First-principles data

| compound | case | functional | remark | result |
|---|---|---|---|---|
| reaction in which aqueous acid, as H3O⁺, hydrolyzes the Ge–N bond of a GeF3-NH2 cluster mimicking an oxidized germanium nitride surface | 3 further explicit waters, etchant at 1 mol/L, associative path | LC-ωPBE-D3(BJ)/SMD//B3LYP-D4 | this method missed its lab check | Gibbs energy of the fourth transition state relative to the separated reactants (Ge-N breaks and 2 H transfers, 25 °C) 40.4 kJ/mol; Gibbs energy of the product complex relative to the separated reactants (25 °C) -60.7 kJ/mol |
| the aqueous cleavage of the V-O bond of VO(OH)2-OVO(OH)2 (a cluster model of V2O5) by HF2⁻ | 3 further explicit waters, etchant at 1 mol/L, a path on which the metal first binds the new group | ωB97M-V/C-PCM//B3LYP-D4 | this method missed its lab check; includes the metal's uptake of water; the metal may hold too few waters; forms with a further bridge, which can be much lower, were left out | Gibbs energy of the fourth transition state relative to the separated reactants (V-O breaks, 25 °C) 14.2 kJ/mol; Gibbs energy of the product complex relative to the separated reactants (25 °C) -10.6 kJ/mol |